Computed values

FeGeF$_{4}$ (space group Pmn2$_{1}$) by r2SCAN+U -> magnetic moment per atom 0.0 μB per atom
Ag4In2Ga5 (space group Immm) by r2SCAN meta-GGA -> width of the hyperbolic frequency range 0.00 eV, average interband ε₂ between 800 and 2500 nm 96
Ca$_{3}$MgIn$_{12}$ (space group P4/mmm) by r2SCAN meta-GGA -> width of the hyperbolic frequency range 0.00 eV, average interband ε₂ between 800 and 2500 nm 65
BaLuSi$_{4}$N$_{7}$ (space group P6$_{3}$mc) by r2SCAN shifted to the HSE06 gap -> refractive index for 589 nm light polarised normal to the c axis 2.21, c-axis refractive index at 589 nm 2.22
MgFeCo (space group Imma) by r2SCAN meta-GGA -> average volume per atom 14 Å^3/atom
Hf$_{5}$MoZn$_{4}$ (space group P4/mmm) by r2SCAN meta-GGA -> interband imaginary permittivity ε″ at 3 eV 17, interband imaginary permittivity ε″ at 5 eV 8.2
ordered RhGe$_{0.5}$Si$_{0.5}$ (space group Pmn2$_{1}$) by r2SCAN meta-GGA -> CIELAB lightness L* 75, colour parameter a* -3, b* value -1, C* 3
Mg$_{6}$Si$_{2}$N (space group Fm$\bar{3}$m) by r2SCAN meta-GGA -> Mg-site V$_{zz}$ -2.24 ×10²¹ V/m², Mg quadrupolar asymmetry parameter η$_{Q}$ 0.00, size of the Mg NMR quadrupolar coupling C$_{Q}$ 10.8 MHz, Mg NQR frequency ν$_{NQR}$ (highest line) 3.23 MHz, Si-site V$_{zz}$ 0.00 ×10²¹ V/m², N-site V$_{zz}$ 0.00 ×10²¹ V/m²
HfCo$_{2}$Sn$_{2}$ (space group Pmmn) by r2SCAN meta-GGA -> D(E$_{F}$) 0.27 per eV per atom
KIn$_{2}$Sn$_{2}$Br$_{7}$ (space group Imm2), Sn-119 Mossbauer data by r2SCAN+rVV10 -> isomer shift (IS) at the Sn site relative to CaSnO$_{3}$ or SnO$_{2}$ 3.78 mm/s, Sn quadrupole splitting 0.75 mm/s, Sn-site V$_{zz}$ -8.37 ×10²¹ V/m², Sn quadrupolar asymmetry parameter η$_{Q}$ 0.72
Mg2MnTe3 (space group Cc) by r2SCAN+rVV10 -> Mn spin moment magnitude (with SOC) 4.38 μ_B
LiAc2RhO6 (space group C2/m) by r2SCAN meta-GGA -> enthalpy of formation -2.5 eV atom⁻¹
half-Heusler ScAuSn by r2SCAN meta-GGA -> NN Au–Sn separation 2.80 angstrom, NN Sc–Au separation 2.80 angstrom
Ti3Ta2Co2 (space group C2/m) by r2SCAN meta-GGA -> ρλ along the worst axis 29.7 ×10⁻¹⁶ Ω m², transport spin polarisation -4 %
Ba2NbN3 (space group C2/c) by r2SCAN meta-GGA -> average electron effective mass 0.93 m_e
Y$_{8}$SiSe$_{3}$S$_{4}$ (space group R$\bar{3}$m) by r2SCAN meta-GGA -> average QTAIM charge of Y 1.72 e, average QTAIM charge of Si -2.24 e, average QTAIM charge of Se -1.56 e, average QTAIM charge of S -1.72 e